Calculations on Ba2BiMgO6 (Fm-3m) with r2SCAN yield a permittivity at 633 nm (ε1) of 2.8 and a permittivity at 633 nm (ε2) of 0.14.
With r2SCAN, we obtain for hexagonal Ca6RhGa2 (P-62m) a permittivity at 633 nm (ε1) of -9.5 and a permittivity at 633 nm (ε2) of 14.
With r2SCAN, we obtain for tetragonal Fe6NiIr (P4/mmm) a permittivity at 633 nm (ε1) of -5.9 and a permittivity at 633 nm (ε2) of 23.
With r2SCAN, we obtain for Sc6AsP2Se3 (C2/m) a permittivity at 633 nm (ε1) of 5.5 and a permittivity at 633 nm (ε2) of 5.3.
With r2SCAN, we obtain for orthorhombic Sr2PtGa3 (Pmm2) a permittivity at 633 nm (ε1) of -6.1 and a permittivity at 633 nm (ε2) of 12.
With r2SCAN, we obtain for tetragonal YGa2Al (P4/mmm) a permittivity at 633 nm (ε1) of -7.4 and a permittivity at 633 nm (ε2) of 41.
Calculations on rhombohedral Ca4RhAu2 (R-3m) with r2SCAN yield a permittivity at 633 nm (ε1) of -8.4 and a permittivity at 633 nm (ε2) of 17.
Calculations on monoclinic La4IrNSe2 (P2/m) with r²SCAN+rVV10 yield a permittivity at 633 nm (ε1) of 8.5 and a permittivity at 633 nm (ε2) of 3.0.
With r2SCAN, we obtain for monoclinic La3Pt4Ga2 (C2/m) a permittivity at 633 nm (ε1) of -3.6 and a permittivity at 633 nm (ε2) of 14.
Calculations on orthorhombic Sc2VRu3 (Cmmm) with r2SCAN yield a permittivity at 633 nm (ε1) of 4.8 and a permittivity at 633 nm (ε2) of 40.
Calculations on BaNbS3 (P63/mmc) with r2SCAN yield a permittivity at 633 nm (ε1) of 11 and a permittivity at 633 nm (ε2) of 5.7.
With r2SCAN, we obtain for monoclinic Ba3Rh2Zn4 (C2/m) a permittivity at 633 nm (ε1) of -2.7 and a permittivity at 633 nm (ε2) of 18.
Calculations on AgAu2GeSe4 (I222) with r²SCAN+rVV10 yield a permittivity at 633 nm (ε1) of 9.4 and a permittivity at 633 nm (ε2) of 2.0.
Calculations on hexagonal Ag5Sb (P-62m) with r2SCAN yield a permittivity at 633 nm (ε1) of -6.6 and a permittivity at 633 nm (ε2) of 26.
With r2SCAN, we obtain for Sc6MnIn2 (P-62m) a permittivity at 633 nm (ε1) of 0.94 and a permittivity at 633 nm (ε2) of 13.
With r2SCAN, we obtain for orthorhombic W2C (tungsten semicarbide) (Pnnm) a permittivity at 633 nm (ε1) of -4.8 and a permittivity at 633 nm (ε2) of 21.
With r2SCAN, we obtain for HfZrO (P21/c) a permittivity at 633 nm (ε1) of 6.7 and a permittivity at 633 nm (ε2) of 16.
Calculations on hexagonal BaRh4B (P6/mmm) with r2SCAN yield a permittivity at 633 nm (ε1) of -6.4 and a permittivity at 633 nm (ε2) of 25.
With r2SCAN, we obtain for tetragonal Sc4NbRu5 (P4/mmm) a permittivity at 633 nm (ε1) of 2.1 and a permittivity at 633 nm (ε2) of 18.
With r2SCAN, we obtain for cubic PrTi2Al20 (Fd-3m) a permittivity at 633 nm (ε1) of -18 and a permittivity at 633 nm (ε2) of 27.
Calculations on cubic ScZrPd2 (Fm-3m) with r2SCAN yield a permittivity at 633 nm (ε1) of -7.1 and a permittivity at 633 nm (ε2) of 8.6.
Calculations on ZrTaOs (Imma) with r2SCAN yield a permittivity at 633 nm (ε1) of 4.5 and a permittivity at 633 nm (ε2) of 27.
With r2SCAN, we obtain for 9R Li (R-3m) a permittivity at 633 nm (ε1) of -11 and a permittivity at 633 nm (ε2) of 1.5.
Calculations on U2Co2In (P4/mbm) with r2SCAN yield a permittivity at 633 nm (ε1) of -0.70 and a permittivity at 633 nm (ε2) of 27.